Calculated properties

compound & space group & case & method & result \\
\hline
InPSe2S2 & P1 & - & HSE06+D3 & energy of formation -0.4 eV/atom \\
Cr4SiB4 & Immm & - & DFT-PBEsol & shear modulus 191 GPa; Young's modulus 473 GPa \\
BeHgTe2 & I-42d & - & r2SCAN+rVV10 & volume 28 Å³/atom \\
Hf3Zn3N & Fd-3m & (311) surface & DFT-r2SCAN & surface energy 2.1 J/m2 \\
Mg4Te3Se & I-42m & - & r2SCAN+rVV10 & calculated band gap 2.8 eV \\
Ba2PF & R-3m & - & r2SCAN+rVV10 & bulk modulus 34 GPa \\
Tl2WO6 & P321 & - & DFT-r2SCAN & bulk modulus 135 GPa \\
Ta48Ge15Sb & P1 & - & DFT-PBEsol & volume 17 Å³/atom \\